Within HSE06-D3//r2SCAN+rVV10, Al(NEt2)3 adsorbed on α-cristobalite SiO2(101) with 4.9 single silanols per nm² (coverage 0.61 per nm², reacted: AlC12H31N3 (with H from the surface, on O)) (remark: the same calculation in r2SCAN+rVV10 missed its lab check; counts from the monomer, though the vapour can be largely dimers; other products may be lower) is found to have a reactive adsorption energy from the gas (negative if exothermic) of -3.30 eV. Within r²SCAN, an H atom (neighbours In at 1.77 Å (which has 4 O), In at 2.44 Å (5 O); nearest O at 2.47 and 2.50 Å) at an O vacancy holding one H (charge -1; as H on metal; the missing O was bonded to 1 In, 1 Ga and 2 Zn; nearest metals Ga at 1.7 Å, Zn at 1.9 Å, In at 2.4 Å, Zn at 2.5 Å and Ga at 3.5 Å) in a-InGaZnO<sub>4</sub> model prepared by cooling at 3 K/ps (remark: such values missed their lab check, which had only other elements; a learned potential made the glass; it may ionize in a larger cell; metals trap two of the electrons, and in HSE06 such forms are almost never as stable as charge +1) is found to have a quadrupole coupling C_Q of ²H of 0.057 MHz and a field-gradient asymmetry η of 0.05. Within transition-state theory on r2SCAN+rVV10, MoCl5 adsorbed on a full inhibitor layer of ethanol (bound by EtOH → C2H5O* + ½ H2; 5.9 per nm²) on bare Mo(110) slab (simulation cell cross-section 1.54 nm²) (remark: not checked against measurements; the adsorbed precursor is ionized, so this holds only at about one per cell; with estimated vibrations) is found to have a Arrhenius activation energy of molecular desorption (400 °C) of 2.50 eV, a log10 of the prefactor of molecular desorption in s⁻¹ (400 °C) of 16.8, a log10 of the rate constant of molecular desorption in s⁻¹ (250 °C) of -7.3, a log10 of the rate constant of molecular desorption in s⁻¹ (400 °C) of -1.9 and a log10 of the rate constant of molecular desorption in s⁻¹ (550 °C) of 1.5. Within HSE06 at r2SCAN's lattice, interstitial B in monoclinic hafnium(IV) oxide (space group P2<sub>1</sub>/c) (charge -1, C1 symmetry, local vibrational mode: the only one, mainly a stretch of O-B) (remark: its lab check passed, but had no case like this) is found to have a harmonic wavenumber of 1103 cm-1. Within r2SCAN+rVV10, the reaction MoO2Cl2 → MoO2Cl2* (between the inhibitors) at a full inhibitor layer of ethanol (bound by EtOH → C2H5O* + ½ H2; 5.7 per nm²), less one molecule per cell, on bare Ru(0001) slab (simulation cell cross-section 1.57 nm²) (remark: not checked against measurements; the inhibitors move aside, over an unknown barrier; the top may be a constrained point on the way into the layer) is found to have a transition-state energy (relative to the separated reactants) of -0.69 eV.